First-principles data

## TiN(111), with a full layer of NH in the places of the next N, reaction N-H* + RuCp2 → N-Ru(C5H5)* + CpH (RuCp2 = bis(cyclopentadienyl)ruthenium), 0.93 nm² cell
r2SCAN+rVV10 results
remark: not checked against measurements
ΔE$_{r}$ for non-interacting reactants going to non-interacting products: 0.91 eV